First-principles data

Calculations on an Al-for-Sn substitution (Al_Sn) in BaAu2SnS4 (C2221) (at the chemical potential limit most favorable to the defect) with r²SCAN+rVV10 with HSE06 band edges yield a formation energy with Fermi level in mid gap of 0.06 eV.
Calculations on the (010) surface of Ba2Cu3P4 (Ibam) (ending in Ba over P and, on the other side, ending in Cu over Ba) with r2SCAN meta-GGA yield a mean surface energy of 0.61 J/m² and a mean tensile surface stress averaged over directions of 0.5 N/m.